- CuCdAlTe3 (space group I-42d), point defect v_Cd^×, Cd-rich regime: r2SCAN+rVV10 formation energy 1.73 eV
- CrMnB3 (space group Cmcm), (131) face, non-spin-polarized: DFT (r2SCAN) surface energy 1.92 J/m²
- Sc3MgIn (space group Cmcm), (151) surface: r2SCAN+rVV10 surface energy 1.33 J/m²
- Ho4Ge5Si2 (space group P2/m): DFT (r2SCAN) volume 20.4 Å³ per atom
- AgZn2GaS4 (space group I-42m), start: r²SCAN, carriers: electrons: G0W0 from r2SCAN, with spin-orbit coupling where it matters, averaged at 300 K mean electron mass by G0W0 0.19 mₑ
- HgP (space group C2/m): r2SCAN, over all directions mean electron effective mass 0.27 electron masses
- Ca3Fe2Si4O14 (space group P2_1/c): r2SCAN+U bulk modulus 97 GPa
- Zr8O3N (space group C2/m), (100) surface: DFT (r2SCAN) surface energy 1.81 J/m²
- Ba3CuGa2 (space group C2/c): DFT (PBEsol) formation energy -0.27 eV per atom
- rock-salt indium nitride (space group Fm-3m): r2SCANh calculated band gap 1.09 eV [lab value: InN (phase not stated): band gap = 0.7 eV (typical value)]
- Hf3Tc2Pd (space group P4/mmm): DFT (r2SCAN) shear modulus 83 GPa, Young's modulus 217 GPa
- Hf4CO (space group P2_1/c): r2SCAN, quasi-harmonic to first order mean linear thermal expansion at 300 K by r2SCAN 6.7 10⁻⁶/K, mean linear thermal expansion from 300 to 1000 K by r2SCAN 7.5 10⁻⁶/K, mean Grüneisen parameter at 300 K by r2SCAN 1.56, thermal pressure coefficient at 300 K by r2SCAN 3.58 MPa/K